tetragonal Na<sub>2</sub>MnSnSe<sub>4</sub> in I-4 by DFT (LDA) => net magnetic moment 0.00 μB per atom
tetragonal Co<sub>5</sub>Al<sub>4</sub> in I4/mmm, -3% isotropic strain within the (001) plane by DFT (LDA) => net magnetic moment 0.23 μB per atom
orthorhombic TaCoSe<sub>5</sub> in Cmcm, constrained to the TaCoTe<sub>5</sub> lattice by HSE03 => net magnetic moment 0.26 μB per atom
triclinic MnFeAu<sub>4</sub>Pd<sub>3</sub> in P-1, P-1 ordered phase, 67% dissimilar pairs by hybrid DFT (HSE06) => net magnetic moment 0.94 μB per atom